Calculated properties

[r²SCAN+rVV10] NaGdS2 in No. 166: crystallographic density D_x = 4.45 g/cm³, energy relative to competing phases = -118 meV per atom, atomisation energy per atom = 5.00 eV per atom
[DFT (r2SCAN)] Cu2ZnGeTe2S2 (230) in No. 31 (remark: perhaps lowered by a distortion): surface energy = 0.28 J/m^2
[DFT (r2SCAN)] NbSiO4 in I41/amd, interstitial C: net spin moment change of the simulation cell after inserting one carbon atom = 0.00 Bohr magnetons
[r²SCAN+rVV10] Ca2Bi2Se5 in No. 164: elongation of the Wulff shape = 1, Wulff shape flatness = 3.72, Wulff area fraction of the main facet family = 62 %, Wulff-shape surface energy Σγ_hkl A_hkl/ΣA_hkl = 0.29 J/m^2, energy of formation for a particle 5 nanometres in size = -1.178 eV per atom, sphericity of the Wulff shape = 0.67
[DFT (r2SCAN)] Sr2NiGa in No. 160: formation energy = -0.29 eV per atom
[DFT (r2SCAN)] Cu9Ag in C2/m: elastic shear modulus = 50 GPa, Young's modulus (Y) = 136 GPa
[r²SCAN+rVV10] InSiTe3 in No. 148: B_0 = 27 GPa
[DFT (r2SCAN)] Pd3S4 (311) in No. 227: surface energy = 0.77 J/m^2
[DFT (r2SCAN)] ferroelectric LiTaO3: B_0 = 134 GPa [lab value: bulk modulus = 126.36 GPa (trigonal, 298 K, adiabatic, Hill average of single-crystal elastic constants)]
[hybrid DFT (HSE06)] MgZnSnO4 in P4122: calculated direct band gap = 4.22 eV, calculated band gap including spin-orbit coupling = 4.03 eV, crystallographic density D_x = 5.63 g/cm³, energy relative to competing phases = -18 meV per atom
[DFT (r2SCAN)] ordered Mg0.25Cd0.75Pd3 in No. 229: calculated bandgap energy = 0.00 eV
[r²SCAN+rVV10] MgBeSn2As4 in I-42m, (114) surface (remark: may be polar): surface energy = 0.93 J/m^2